According to r2SCAN, Ag2AlGaO4 [No. 58] (remark: doubtful: two programs disagree under PBEsol) has a hole mass (harmonic mean over directions) of 2.039 m_e.

According to LAK, CsMg2NaSb2 [No. 164] has a hole mass (harmonic mean over directions) of 0.666 m_e.

According to LDA, Mg5S2Se2Te2Zn [No. 1] has a hole mass (harmonic mean over directions) of 0.668 m_e.

According to HISS, AsBiP2Sn2Zn2 [No. 5] has a hole mass (harmonic mean over directions) of 0.142 m_e and an energy of mixing from Zn2Sn2P3As and Zn2Sn2Bi3As in the C2 structure of 44.76 meV/atom.

At the rVV10 level, HfS4Ti [No. 15] shows a hole mass (harmonic mean over directions) of 0.602 m_e, a shear modulus (Hill average) of 26.42 GPa, a Young's modulus (Hill average) of 65.35 GPa and a Poisson's ratio (Hill average) of 0.237.

According to r²SCAN+rVV10, Mg2CuInSe4 [Cm] (remark: doubtful: the gap is so narrow that the bands may be inverted) has a hole mass (harmonic mean over directions) of 0.297 m_e.

According to GAM, Ba2Ca2SiGeTe8 [Pm] has a hole mass (harmonic mean over directions) of 0.508 m_e.

At the PBEsol level, Cl6KMgP [No. 149] (remark: doubtful) shows a hole mass (harmonic mean over directions) of 6.244 m_e.

At the BEEF-vdW level, Bi2Li4Sr [No. 166] shows a hole mass (harmonic mean over directions) of 0.170 m_e.

At the r2SCAN level, Cd3Se3TeZn [No. 6] shows a hole mass (harmonic mean over directions) of 0.269 m_e.

According to TASK, CsMgAgTe2 [I-4m2] (remark: doubtful) has a hole mass (harmonic mean over directions) of 0.652 m_e.

According to PBEsol, AsCaClSr [No. 160] has a hole mass (harmonic mean over directions) of 0.566 m_e, a shear modulus (Hill average) of 17.38 GPa, a Young's modulus (Hill average) of 44.26 GPa, an elastic constant C11 of 65.42 GPa and an elastic constant C12 of 24.20 GPa.

At the PBEsol level, SSeTeZn3 [No. 8] (remark: doubtful) shows a hole mass (harmonic mean over directions) of 0.236 m_e.

At the LDA level, CdSn2Br6 [C2/m] shows a hole mass (harmonic mean over directions) of 0.547 m_e and a highest zone-centre vibration of the computed cell of 162.9 cm⁻¹.

At the LDA level, ClHNa2O [No. 11] (remark: doubtful) shows a hole mass (harmonic mean over directions) of 1.701 m_e.

According to PBEsol, AlInPSb [No. 26] has a hole mass (harmonic mean over directions) of 0.177 m_e, a shear modulus (Hill average) of 29.20 GPa, a Young's modulus (Hill average) of 75.42 GPa, a highest zone-centre vibration of the computed cell of 425.2 cm⁻¹, a Poisson's ratio (Hill average) of 0.291 and a Vickers hardness (empirical estimate) of 4.409 GPa.

According to TM, O4PtS [No. 82] (remark: doubtful) has a hole mass (harmonic mean over directions) of 2.280 m_e.

At the r2SCAN level, CsLiS [No. 166] (remark: doubtful) shows a hole mass (harmonic mean over directions) of 2.308 m_e.

According to PBEsol, Cl4I2InNa3 [No. 2] (remark: doubtful) has a hole mass (harmonic mean over directions) of 4.020 m_e.

According to rev-vdW-DF2, Lu3S8Sc [No. 1] has a hole mass (harmonic mean over directions) of 0.819 m_e.

According to HISS, Pb3SrO4 [Cmmm] (remark: doubtful) has a hole mass (harmonic mean over directions) of 0.154 m_e.

According to GLLB-SC, SrPbSe2 [R-3m] has a hole mass (harmonic mean over directions) of 0.433 m_e.

According to WC, CsNa2LaCl6 [R3] (remark: doubtful) has a hole mass (harmonic mean over directions) of 2.972 m_e.

According to BEEF-vdW, AlInS3 [No. 12] has a hole mass (harmonic mean over directions) of 3.507 m_e.